Calculated properties

Crystal	Space group	Theory	Remark	Conduction-band effective mass [m₀]
CaSO$_2$	Aea2	DFT (r2SCAN)	-	2.37
Te$_2$As$_2$S	R-3m	DFT (PBEsol)	-	0.09
K$_2$RhO$_2$F	P-3m1	optB88-vdW	doubtful	4.99
diphosphorus trisulfide (P$_2$S$_3$)	Pnma	r2SCAN+D3(BJ)	-	0.41